DFT results

When Mn at the Sb position (MnSb) in BiSbTe$_{3}$ in P2/m, No. 10 (at the chemical potential limit most favorable to the defect) is calculated with r²SCAN+rVV10 with HSE06 band edges (remark: further charges may be stable), the formation energy with Fermi level at valence band top (charge -1) is 0.44 eV.
We ran r²SCAN with spin–orbit coupling on V$_{6}$GaSn in Amm2, No. 38 and found that its magnetic anisotropy constant is 0.019 MJ/m³ and its magnetic anisotropy energy is 0.0035 meV per magnetic atom.
When a native Ti interstitial (Ti$_{\mathrm{i}}$) in TiSnO$_{4}$ in Cm, No. 8 (at the chemical potential limit most favorable to the defect) is calculated with r²SCAN with HSE06 band edges (remark: further charges may be stable), the formation energy with Fermi level at valence band top (charge +2) is -2.67 eV.
We ran r²SCAN with spin–orbit coupling on Ca$_{3}$Mn$_{2}$Cu$_{2}$As$_{4}$ in P-3m1, No. 164 and found that its orbital moments (spins along c, Mn) is 0.007 μB and its orbital moments (spins along a, Mn) is 0.016 μB.
We ran r²SCAN with HSE06 band edges on interstitial Ti in Ba4Ti3O10 in Fmm2 (in the growth that favours it most) (remark: further charges may be stable) and found that its formation energy with Fermi level in mid gap is -2.15 eV.
When Sr2YGaS5 in Cmc21 is calculated with r²SCAN, the rms displacement along one axis at 0 K (Sr) is 0.045 Å, the rms displacement along one axis at 0 K (Y) is 0.040 Å, the rms displacement along one axis at 0 K (Ga) is 0.044 Å and the rms displacement along one axis at 0 K (S) is 0.053 Å.
When KAg$_{2}$FeV$_{2}$O$_{8}$ in P-3, No. 147 is calculated with r²SCAN with spin–orbit coupling, the orbital moments (spins along [0.03 0.02 1], Fe) is 0.013 μB and the orbital moments (spins along [1 0 −0.01], Fe) is 0.016 μB.
When Sr$_{2}$Cu(HSeO$_{3}$)$_{2}$(SeO$_{3}$)$_{2}$ in P-1, No. 2 (T/K = 300) is calculated with r²SCAN, the lattice thermal conductivity (c) is 1.9 W/(m K).
We ran HSE on Ag at the La position (AgLa) in amorphous La$_{40}$O$_{60}$ (averaged over sites) (remark: this method missed its lab check; a learned potential made the glass) and found that its vertical level above valence band (charge -1 to -2) is 2.88 eV, its vertical level below conduction band (charge -1 to -2) is 1.90 eV, its vertical level above valence band (charge -2 to -1) is 0.34 eV and its vertical level below conduction band (charge -2 to -1) is 4.43 eV.
We ran r²SCAN with spin–orbit coupling on NbCoNi$_{6}$ in C2/m, No. 12 and found that its orbital moments (spins along [1 0 −0.40], Nb) is -0.004 μB and its orbital moments (spins along [1 0 −0.40], Co) is 0.095 μB.
We ran r²SCAN on TiTa$_{2}$Mn$_{3}$ in P4/mmm, No. 123 and found that its Curie temperature is 166 K.
When Pt(SO$_{4}$)$_{2}$ in C2/m, No. 12 (T/K = 600) is calculated with r²SCAN+rVV10, the median speed (heat carriers along the worst direction) is 1.0 km/s and the median lifetime (heat carriers along the worst direction) is 2.8 ps.